Computed values

When Ge1 Mn2 Ni3 (R$\bar{3}$m, #166) is calculated with r2SCAN, the cell parameter a is 4.831 angstrom and the c-axis length is 11.22 angstrom.

We ran r2SCAN on Pd substituting for Hf in Hf2S (P63/mmc) (1 in 16) and found that its cell parameter a is 3.371 angstrom, its c-axis length is 11.77 angstrom, its ⟨d$_{NN}$⟩ (dopant site, 3-fold coordination) is 2.724 angstrom and its relative variation of the volume per atom is -0.388 %.

When Bi incorporated on the Sc sublattice in As1 Sc2 Se1 (P6$_{3}$/mmc, #194) (25% Bi doping) is calculated with r2SCAN, the cell parameter a is 3.830 angstrom, the c-axis length is 14.64 angstrom, the ⟨d$_{NN}$⟩ (dopant site, 6-fold coordination) is 3.350 angstrom and the relative variation of the volume per atom is 12.70 %.

When As5 Ga1 In5 Sb1 (Cm, #8) is calculated with r2SCAN, the cell parameter a is 16.05 angstrom, the b lattice parameter is 4.315 angstrom and the c-axis length is 10.27 angstrom.